DFT results

1. (11-20)-oriented In2Ga2N3As surface [R3m, rhombohedral], 7.1 Å film: rev-vdW-DF2 electron affinity 4.77 eV
2. Cu3Au-type NbIr3, Ir-site Ti (Ti_Ir), 1 in 24: EV93 density of states within about 0.4 eV of the Fermi level 0.473 states/eV per atom
3. (001)-oriented BaCuGa2 surface [Cmcm, orthorhombic], 7.1 Å film: r²SCAN+D3(BJ)-ATM density of states within about 0.2 eV of the Fermi level 0.769 states/eV per atom
4. SrMg2Rh [Cmcm, orthorhombic]: r²SCAN+SOC density of states within about 0.2 eV of the Fermi level 0.473 states/eV per atom
5. Mg3TiZn8 [P3m1, trigonal], Mg-site Sn (Sn_Mg) (next to 4 Mg and 12 Zn), 1 in 9: GGA-PBEsol density of states within about 0.4 eV of the Fermi level 0.517 states/eV per atom
6. Fe4Pt3Pd2 [C2/m, monoclinic]: BEEF-vdW density of states within about 0.2 eV of the Fermi level 0.780 states/eV per atom, spin polarisation near the Fermi level -65.58 %, largest spin moment on one atom 3.013 μB
7. Hg3Zn5S5Se3 [P3m1, trigonal], neutral missing Hg atom (v_Hg) (site 3 of 3), 48-atom cell: HSE (remark: doubtful: the k-mesh, or the interpolation on it, may be too coarse) computed widest gap near the Fermi level 0.542 eV, net spin moment of the cell 0.000 μB, largest spin moment on one atom 0.118 μB
8. Sb2STe2 [R-3m, rhombohedral], freestanding sheet, 2 layers: HSE06+D3 electron effective mass 0.10 electron masses
9. La3SnO3 [P-1, triclinic]: r²SCAN lattice constant a 3.976 Å, lattice constant b 7.507 Å, lattice constant c 11.23 Å
10. (11-20)-oriented AgCu3Al2 surface [P3m1, trigonal], 4.1 Å film: HSE (remark: doubtful: it includes the strain energy of another functional's geometry) surface energy 1.24 J/m²
11. Ag2Al6AsP3Te4 [Fmm2, orthorhombic]: LDA (remark: doubtful: it includes the strain energy of another functional's geometry) formation energy -0.40 eV per atom
12. (100)-oriented La2Ir2Ni surface [Immm, orthorhombic], 8.5 Å film: r²SCAN density of states within about 0.2 eV of the Fermi level 0.850 states/eV per atom